Computed values

| Formula | Symmetry | Case | Functional | Volume [Å³/atom] |
|---|---|---|---|---|
| TaHgPbBi | P4/nmm, no. 129 | - | r2SCAN | 28.3 |
| BeGeN2 | Pmc21, no. 26 | - | r2SCAN | 9.2 |
| Zr6ReBi2 | P-62m, no. 189 | - | r2SCAN | 22.8 |
| ordered K0.5Na0.5NO2 | C2/m, no. 12 | - | r2SCAN | 15.5 |
| KRh2In4 | P4/mmm, no. 123 | - | PBE | 26.6 |
| YSc2B2N3 | Cmmm, no. 65 | - | PBEsol | 10.9 |
| Ga2Si4O11 | P-1 | - | r2SCAN | 11.2 |
| LiMoN2 | R3m, no. 160 | - | vdW-DF3-opt2 | 9.6 |
| La3Th | R-3m, no. 166 | - | r2SCAN | 35.4 |
| K4Al3F13 | C2/m | no spin | r²SCAN+rVV10 | 13.9 |
| ordered In0.75Al0.25As0.25P0.75 | Pmm2, no. 25 | - | HSE06 | 24.8 |
| SrCaN | P3m1, no. 156 | - | optB86b-vdW | 25.9 |